DFT results

With r2SCAN+rVV10//rev-vdW-DF2, we obtain for the reaction Rh(MeCp)(chd)* → Rh(cyclo[C(CH2)CHCHCHCH])(chd)* + H* on Rh(211) precovered with 1.7 (MeCp) per nm² (1.78 nm² cell, chd: 1,3-cyclohexadiene) (remark: the same calculation in rev-vdW-DF2 missed its lab check on clean surfaces' barriers; an adsorbed state may be short-lived; the layer has a lower arrangement that the search missed; the slab's lower magnetic state isn't used) an energy barrier for the surface reaction from the adsorbed initial state of 0.66 eV.
With r2SCAN-D4/SMD//B3LYP-D4, we obtain for the breaking of the Ge-O bond in a cluster model of GeO<sub>2</sub>, Ge(OH)<sub>3</sub>-OGe(OH)<sub>3</sub>, on reaction with HF<sub>2</sub>⁻ in the aqueous phase (no explicit water beyond the model, etchant concentration 1 mol·L⁻¹, associative mechanism) (remark: this method missed its lab check; the vibrations don't confirm a saddle; with so few waters the separated reactants lie too high, so the etchant seems too reactive) a Gibbs free energy of TS2 (Ge–O bond cleavage with H transfer) relative to the separated reactants at 25 °C of 4.1 kJ mol⁻¹.
With LAK on r2SCAN geometries, we obtain for a Zn atom (bonded to 4 O at 1.89 to 1.98 Å) in a-Ga-Zn-O (cation ratio Ga:Zn = 2:1) (sample 6, generated by quenching, no defect introduced) (remark: such values missed their lab check; a learned potential made the glass) a ⁶⁷Zn NMR quadrupolar coupling parameter C_Q of 19.9 MHz.
With PBEsol on r2SCAN+rVV10 geometries, we obtain for 2 Al_Mg + 2 N_O in 16-formula-unit rock-salt MgO (lowest arrangement found, stress-free, space group Fmmm, pseudocubic axes a ≤ b ≤ c) (remark: not checked against measurements) an average Born effective charge of Mg along the a axis of 1.97 e, a site-averaged b-axis Born effective charge of magnesium of 1.97 e, an average Born effective charge of Mg along the c axis of 1.98 e, an average Born effective charge of Al along the a axis of 2.85 e, a site-averaged b-axis Born effective charge of aluminum of 2.85 e and an average Born effective charge of Al along the c axis of 2.71 e.
With r2SCAN+rVV10//rev-vdW-DF2, we obtain for HCOOH* dissociation to HCOO* and H* on Ir(111) with 1.9 preadsorbed methylcyclopentadienyl groups per nm² (periodic surface cell of 1.61 square nanometres) (remark: the same calculation in rev-vdW-DF2 missed its lab check on clean surfaces' barriers) an energy barrier for the surface reaction from the adsorbed initial state of 0.18 eV and an activation energy of the reverse reaction from the separately adsorbed products of 0.98 eV.
With PBEsol on r2SCAN geometries, we obtain for substitutional Bi on the Rh site in RhAl (rhodium aluminide) (space group Pm-3m) (element-rich limits at μ<sub>i</sub> = μ<sub>i</sub>(pure element) or where a vacancy formation energy reaches zero, other compounds neglected) (remark: not checked against measurements; may not be converged with the cell's size) a defect formation energy of dissolved Bi, Rh-rich chemical potentials, bulk Bi reference of 6.24 eV and a defect formation energy of dissolved Bi, Al-rich chemical potentials, bulk Bi reference of 4.31 eV.
Calculations on S occupying Si sites at the coincidence-lattice interface of tetragonal WSi<sub>2</sub>(110) against N-terminated TiN(111) (Γ = 1/0.71 atoms/nm², 4:9 interface supercell, twisted by 0.2°, TiN lattice strained 1.2% and 0.4%) with RPBE (remark: not checked against measurements; an idealized interface, with no sites tried inside the TiN) yield an E<sub>seg</sub> at the most stable segregation site, relative to a substitutional site in bulk WSi<sub>2</sub> (negative if bound) of -1.62 eV.
With r2SCAN+rVV10 on rev-vdW-DF2 geometries, we obtain for an ordered monolayer of the sulfonic acid C18H38O3S (R-SO3H → RSO3* + ½ H2, R = octadecyl) on adsorbate-free Au(111) surface (molecules packed at 3.92 per nm², 2 to a cell) (remark: not checked against measurements; without the herringbone reconstruction) a ΔE<sub>rxn</sub> per molecule (vs uncoated surface + gas, negative if favourable) of -1.69 eV and a bare-substrate work function of 5.30 eV.